DFT results

oxygen vacancy near the HfO$_{2}$/GaN(0001) interface, 3.7 Å deep in a-HfO$_{2}$ on Ga-face GaN (0001), interface 1, 3 Hf neighbours by hybrid DFT (HSE06) (remark: one site in one model; one charge is only metastable; the glass itself may hold the carrier; includes a wider rearrangement of the stack; not converged with the cell's size; a lower structure may be missing; this method missed its lab check) → vertical level above valence band of GaN (charge +1 to +2) 2.38 eV, relaxation energy after the vertical transition (charge +1 to +2) 1.34 eV, mass-weighted displacement ΔQ between the charge states (+2/+1) 5.8 amu^½ Å